Simulation summary

1. Ba4CuIr2O9 (P1): r2SCAN electron effective mass along a 1.1 m0